When ZnVO₃F (No. 11) is calculated with DFT-r2SCAN, the modulus of the vanadium nuclear quadrupole coupling e²Qq/h is 6.33 MHz, the highest pure quadrupole resonance frequency of vanadium is 1.29 MHz, the main component V_zz of the EFG tensor at F is -7.48 ×10²¹ V/m² and the EFG asymmetry parameter η at the F site is 0.21.
We ran DFT-r2SCAN on CeCoAl (C2/m) and found that its modulus of the aluminum nuclear quadrupole coupling e²Qq/h is 7.13 MHz and its highest pure quadrupole resonance frequency of aluminum is 1.94 MHz.
When strontium manganese aluminum selenide (Sr₂MnAlSe₅) (No. 36) is calculated with r²SCAN+rVV10, the modulus of the aluminum nuclear quadrupole coupling e²Qq/h is 4.85 MHz and the highest pure quadrupole resonance frequency of aluminum is 1.39 MHz.
When La6CoNi2 (P21/c) is calculated with DFT-r2SCAN, the modulus of the nickel nuclear quadrupole coupling e²Qq/h is 22.3 MHz and the highest pure quadrupole resonance frequency of nickel is 11.3 MHz.
When CaRu4B4 (P42/n) is calculated with DFT-r2SCAN, the modulus of the ruthenium nuclear quadrupole coupling e²Qq/h is 129 MHz, the highest pure quadrupole resonance frequency of ruthenium is 38.4 MHz, the main component V_zz of the EFG tensor at B is 1.44 ×10²¹ V/m², the EFG asymmetry parameter η at the B site is 0.41, the modulus of the boron nuclear quadrupole coupling e²Qq/h is 1.41 MHz and the highest pure quadrupole resonance frequency of boron is 0.724 MHz.
When NaIn2VF6 (R-3m) is calculated with r²SCAN+U, the modulus of the indium nuclear quadrupole coupling e²Qq/h is 5.00 MHz, the highest pure quadrupole resonance frequency of indium is 0.832 MHz, the main component V_zz of the EFG tensor at V is 8.76 ×10²¹ V/m², the EFG asymmetry parameter η at the V site is 0.01, the modulus of the vanadium nuclear quadrupole coupling e²Qq/h is 11.0 MHz and the highest pure quadrupole resonance frequency of vanadium is 2.36 MHz.
When C₂₀H₁₈F₄N₂NiO₆ (No. 2) is calculated with r²SCAN+rVV10, the modulus of the nickel nuclear quadrupole coupling e²Qq/h is 11.9 MHz and the highest pure quadrupole resonance frequency of nickel is 5.99 MHz.
When the Y-Cu-Zn-Al compound Y₄Cu₂ZnAl (No. 166) is calculated with DFT-r2SCAN, the modulus of the zinc nuclear quadrupole coupling e²Qq/h is 3.63 MHz, the highest pure quadrupole resonance frequency of zinc is 1.09 MHz, the main component V_zz of the EFG tensor at Al is -0.35 ×10²¹ V/m², the EFG asymmetry parameter η at the Al site is 0.00, the modulus of the aluminum nuclear quadrupole coupling e²Qq/h is 1.24 MHz and the highest pure quadrupole resonance frequency of aluminum is 0.373 MHz.
We ran DFT-r2SCAN on Rb₂SrP₂O₇ (No. 15) and found that its modulus of the strontium nuclear quadrupole coupling e²Qq/h is 17.2 MHz, its highest pure quadrupole resonance frequency of strontium is 2.64 MHz, its main component V_zz of the EFG tensor at P is 6.63 ×10²¹ V/m² and its EFG asymmetry parameter η at the P site is 0.09.
We ran DFT-r2SCAN on TiTaMn₂Ir₂Al₂ (No. 115) and found that its modulus of the tantalum nuclear quadrupole coupling e²Qq/h is 107 MHz, its highest pure quadrupole resonance frequency of tantalum is 22.2 MHz, its main component V_zz of the EFG tensor at Mn is -5.45 ×10²¹ V/m², its EFG asymmetry parameter η at the Mn site is 0.80, its modulus of the manganese nuclear quadrupole coupling e²Qq/h is 43.4 MHz and its highest pure quadrupole resonance frequency of manganese is 11.9 MHz.
We ran DFT-r2SCAN on the Ta-V-Cr compound TaVCr (No. 74) and found that its modulus of the vanadium nuclear quadrupole coupling e²Qq/h is 0.771 MHz, its highest pure quadrupole resonance frequency of vanadium is 0.163 MHz, its main component V_zz of the EFG tensor at Cr is -0.44 ×10²¹ V/m², its EFG asymmetry parameter η at the Cr site is 1, its modulus of the chromium nuclear quadrupole coupling e²Qq/h is 1.61 MHz and its highest pure quadrupole resonance frequency of chromium is 0.928 MHz.
When the Lu-Pd-Pb compound Lu₂Pd₂Pb (No. 127) is calculated with DFT-r2SCAN, the modulus of the palladium nuclear quadrupole coupling e²Qq/h is 164 MHz, the highest pure quadrupole resonance frequency of palladium is 46.7 MHz, the main component V_zz of the EFG tensor at Pb is 20.1 ×10²¹ V/m² and the EFG asymmetry parameter η at the Pb site is 0.00.